Calculated properties

P63/mmc Ti2AlC(0001) on P63/mmc BN(0001)
functional: r2SCAN+rVV10
smallest cross-interface atomic separation: 2.19 Å
interfacial dipole: 1.81 eV

hexagonal WN(0001) deposited on orthorhombic InPO₄(001)
functional: r2SCAN+rVV10
smallest cross-interface atomic separation: 1.85 Å
interfacial dipole: 1.53 eV

rhombohedral MoB₂(10-14) deposited on orthorhombic AlInN₂(100) [wurtzite (11-20)]
functional: r2SCAN+rVV10
smallest cross-interface atomic separation: 1.50 Å
interfacial dipole: 1.72 eV

Pm-3m ThTe(110) on C2/c V2Se9(110)
functional: r2SCAN+rVV10
smallest cross-interface atomic separation: 2.69 Å
interfacial dipole: -2.11 eV